DFT results

When an O vacancy near the interface of SiO2 on the polar faces of GaN (3.0 Å into the amorphous SiO2 from interface 1, the Ga face, (0001), of GaN against SiO2, total charge 0, reaction: among the atoms of Si-Si + a free H atom, a step that breaks Ga-O and forms Si-H) is calculated with r2SCAN+rVV10 (remark: one path at one site in one model; the start was held apart, and is no minimum; not checked against measurements), the relative energy of the initial state, neutral site plus free H atom as reference is -1.31 eV.